Calculated properties

When Cu1 S4 Zr2 [Fd-3m] is calculated with r2SCAN+rVV10, the bulk elastic modulus is 99 GPa.
We ran r2SCAN on Ag2 O9 Ti4 [C2/m] and found that its E_f is -2.67 eV per atom.
When Ca1 Si3 Sr1 [Cmcm] is calculated with LDA, the E_f is -0.52 eV per atom.
When Ge1 Sc1 Te3 [R-3] is calculated with r2SCANh, the E_f is -0.82 eV per atom.
When the (10-12) surface of Hf5Sn3 [P63/mcm] is calculated with r2SCAN, the work function φ is 4.13 eV.
When Be1 C32 Ni7 O32 [R3] is calculated with r2SCAN+rVV10, the V/N is 15.8 Å³/atom.
When Zr9Mo4Fe [P63/mmc] is calculated with r2SCAN (remark: the magnetic order is undecided), the site magnetic moment (max.) is 1.31 Bohr magnetons, the magnetisation μ0M is 0.05 T, the magnitude of the spin polarization at the Fermi level is 6 % and the energetic preference for ferromagnetism over the lowest-lying alternative ordering is 2 meV per magnetic atom.
We ran r2SCAN, quasi-harmonic to first order on rock-salt niobium(IV) carbide and found that its r2SCAN-calculated average linear thermal expansivity at room temperature is 6.7 10⁻⁶/K, its r²SCAN mean coefficient of linear thermal expansion (CLTE) between 300 and 1000 K is 7.9 10⁻⁶/K, its average Grüneisen parameter at room temperature (r2SCAN) is 2.21 and its constant-volume thermal pressure coefficient at room temperature from the r2SCAN functional is 6.16 MPa/K. Experimentally, it has a linear thermal expansion coefficient of 6.84 10⁻⁶/K (face-centred cubic).
When Li2 Nb4 O11 [C2/c] is calculated with r2SCANh, the E_f is -2.81 eV per atom.
We ran G0W0 from r2SCAN on Ba2 In1 Se5 Sm1 [Cmc21] (remark: 4f levels left out) and found that its calculated G₀W₀ quasiparticle band gap is 2.43 eV.
We ran r2SCAN on the (021) surface of Ti3S [Cmcm] and found that its work function φ is 3.84 eV.
We ran r2SCAN+rVV10 on B2 Ba2 Cl1 Ho1 O6 [P21/m] and found that its electron DOS mass is 1.25 m₀, its m*_DOS,h is 3.64 m₀, its minimum interband spacing to the next-higher band over near-edge electron states is 0.03 eV, its lightest principal electron mass is 0.77 m₀, its maximum directional electron effective mass is 1.42 m₀ and its magnitude of the exchange splitting of the conduction band edge is 0.00 eV.
When ordered Hg0.2Zn0.8S [R3m] is calculated with HSE06 (remark: or more), the HSE06 hole effective mass along the heaviest direction is 50 m₀.
When the (0001) surface of Ga1 Ge2 Rh2 [P-3m1] is calculated with r2SCAN, the work function φ is 4.74 eV.
When F7 K3 Te1 [Cm] is calculated with r2SCAN+rVV10, the net spin moment is 0.00 μB/atom.
When the (102) surface of Si2 Sr3 [P43212] is calculated with r2SCAN, the γ_surf is 0.67 J/m².
When SrB2S4 [R-3] is calculated with r2SCAN+rVV10, the calculated Eg is 3.20 eV.
We ran r2SCAN on ZnCN2 [R-3m] and found that its bulk elastic modulus is 124 GPa.
When As2 Se6 Te1 [C2/m] is calculated with HSE06, the calculated Eg is 0.00 eV.
When the (110) surface of Mg4CdTl3 [P4/mmm] is calculated with r2SCAN, the γ_surf is 0.48 J/m².
When a neutral Cu vacancy in Rb2Cu2ThS4 [C2/m] (Cu-rich) is calculated with r2SCAN, the defect formation enthalpy ΔHf is 0.69 eV.
We ran r2SCAN on B1 La2 Pt4 [C2/m] and found that its V/N is 18.9 Å³/atom.
We ran r2SCAN on Pt2 U1 Zn4 [P42/mnm] and found that its bulk elastic modulus is 122 GPa.
We ran r2SCAN on C3 Ga1 V4 [P63/mmc] and found that its bulk elastic modulus is 237 GPa.